Computed values

According to r2SCAN+D3(BJ), C5H4N2O3Te2 (P-1, No. 2) has a ΔE_f of -0.28 eV atom⁻¹. According to HSE12s, SnAuCu (I4/mmm, No. 139) (under biaxial strain of +1% in the (001) plane) has a calculated energy gap of 0.00 eV. According to DFT-HSE06, ordered RbO4I0.5Br0.5 (I-4m2, No. 119) (under 7.5 GPa pressure) has an a-axis lattice constant of 5.375 Å, a unit-cell parameter c of 13.34 Å, a volumetric mass density of 4.359 g/cm^3, a mean nearest-neighbor separation of 1.848 Å, a min. Rb–1NN distance of 2.666 Å and a largest Rb–ligand distance in the first coordination shell of 3.120 Å. According to MACE-MPA-0 (machine-learned potential), ordered LaCd0.5Zn0.5AsO (P-4m2, No. 115) has a ΔE_f of -1.90 eV atom⁻¹. At the PET-OMat-S (machine-learned potential) level, AuPtBa4 (C2/m, No. 12) shows a volume per atom of 48.8 Å3/atom. At the DFT-r2SCAN level, Y2Fe2In (Cmmm) (-1.6% biaxial strain in the (010) plane) shows a density of states within about 0.2 eV of the Fermi energy of 0.802 states/eV per atom, a total energy per atom referenced to zero strain of 5.047 meV/atom and a mean in-plane stress (negative in compression) of -2.473 GPa. According to PBEsol+DMFT, BaMoWO6 (P-31m) has a highest long-lived on-site d-electron moment in the paramagnetic (PM) phase of 1.113 μB, a largest instantaneous d-shell moment m_inst of 1.893 μB and a m*/m_band of 1.735. At the r2SCAN-L level, NiPt2Ta (Pmmn, No. 59) shows a ΔE_f of -0.63 eV atom⁻¹.